Computed values

With r2SCAN meta-GGA, we obtain for Sr3FeVReO9 [P-3m1, #164] a crystallographic density Dx of 6.50 g cm⁻³, a formation energy with respect to competing phases of 41 meV/atom, an E_coh of 5.81 eV per atom and a Fermi-level density of states of 0.28 per eV per atom.
With r2SCAN meta-GGA, we obtain for RaIn4Te7 [Pc, #7] a crystallographic density Dx of 5.56 g cm⁻³, a formation energy with respect to competing phases of 25 meV/atom and an E_coh of 2.97 eV per atom.
Calculations on Mg2ScTaO6 [R3, #146] with r2SCAN+U yield a crystallographic density Dx of 5.58 g cm⁻³.
Experiment gives GeO2 (P3121) a density of 4.23 g/cm³ (hexagonal, 298 K) and a cohesive energy of 4.9094 eV per atom (hexagonal, 0 K). With r2SCAN meta-GGA, we obtain for alpha-quartz GeO2 [P3121] a crystallographic density Dx of 4.26 g cm⁻³ and an E_coh of 4.95 eV per atom.
With r2SCAN meta-GGA, we obtain for Tl2InSbSe4 [R-3m, #166] a crystallographic density Dx of 7.12 g cm⁻³, a formation energy with respect to competing phases of 23 meV/atom and an E_coh of 2.92 eV per atom.
Calculations on Bi2CdS4 [R-3m, #166] with r2SCAN+D4 yield a crystallographic density Dx of 6.37 g cm⁻³.
Experiment gives InS (Pnnm) a density of 5.18 g/cm³. Calculations on indium monosulfide [C2/m, #12] with r2SCAN meta-GGA yield a crystallographic density Dx of 4.89 g cm⁻³, a formation energy with respect to competing phases of 16 meV/atom and an E_coh of 3.37 eV per atom.
Calculations on Be3PdTe4 [P-4m2, #115] with r2SCAN+rVV10 yield a crystallographic density Dx of 5.72 g cm⁻³, a formation energy with respect to competing phases of 48 meV/atom and an E_coh of 3.66 eV per atom.
Calculations on CdZn2Sb3 [Pnnm, #58] with r2SCAN meta-GGA yield a crystallographic density Dx of 6.15 g cm⁻³, a formation energy with respect to competing phases of 19 meV/atom and an E_coh of 2.01 eV per atom.
Calculations on Zn2SiAs3 [Imm2] with r2SCAN meta-GGA yield a crystallographic density Dx of 4.93 g cm⁻³, a formation energy with respect to competing phases of 54 meV/atom, an E_coh of 2.91 eV per atom and a Fermi-level density of states of 0.19 per eV per atom.
Measurements on Ca3Ti2O7 (Cmc21) find a density of 3.75 g/cm³ (annealed at 1200 C). With r2SCAN meta-GGA, we obtain for Ca3Ti2O7 [Pnma, #62] a crystallographic density Dx of 3.81 g cm⁻³, a formation energy with respect to competing phases of 12 meV/atom and an E_coh of 6.35 eV per atom.
Calculations on YSbCl6 [R-3, #148] with r2SCAN+rVV10 yield a crystallographic density Dx of 3.24 g cm⁻³, a formation energy with respect to competing phases of 65 meV/atom and an E_coh of 3.69 eV per atom.
With r2SCAN meta-GGA, we obtain for Ni2Al3Ge [Pn-3m, #224] a crystallographic density Dx of 5.08 g cm⁻³, a formation energy with respect to competing phases of 97 meV/atom, an E_coh of 4.43 eV per atom and a Fermi-level density of states of 0.39 per eV per atom.
Calculations on Hg3W4Mo2Se12 [C2/m, #12] with r2SCAN+rVV10 yield a crystallographic density Dx of 9.00 g cm⁻³, a formation energy with respect to competing phases of 13 meV/atom and an E_coh of 4.35 eV per atom.
Calculations on AcCu2Al3 [P6/mmm] with r2SCAN meta-GGA yield a crystallographic density Dx of 6.50 g cm⁻³, a formation energy with respect to competing phases of -9 meV/atom, an E_coh of 4.10 eV per atom and a Fermi-level density of states of 0.31 per eV per atom.
Experimentally, PbTeO3 (cubic) has a density of 7.51 g/cm³ (X-ray density). With r2SCAN meta-GGA, we obtain for lead tellurite [P41, #76] a crystallographic density Dx of 7.19 g cm⁻³, a formation energy with respect to competing phases of 14 meV/atom and an E_coh of 3.93 eV per atom.